Calculated properties

With DFT (r2SCAN), we obtain for the GaAs(110)–Ta interface a specific interface energy γi of 0.0848 J/m2.

With DFT (r2SCAN), we obtain for the GaP(001)–TiGe2 interface a specific interface energy γi of 0.892 J/m2.

With DFT (r2SCAN), we obtain for Rh on InAlP2(110) a specific interface energy γi of -1.18 J/m2.

With DFT (r2SCAN), we obtain for the In2AsP(110)–TiN interface a specific interface energy γi of 1.73 J/m2.

Calculations on the Ge(111)–SrSi interface with DFT (r2SCAN) yield a specific interface energy γi of -0.0639 J/m2.

Calculations on the Ga2AsSb(110)–TiN interface with DFT (r2SCAN) yield a specific interface energy γi of 1.93 J/m2.

With DFT (r2SCAN), we obtain for the ZnTe(110)–HfSi2 interface a specific interface energy γi of 0.661 J/m2.

With DFT (r2SCAN), we obtain for Al on AlP(110) a specific interface energy γi of 1.22 J/m2.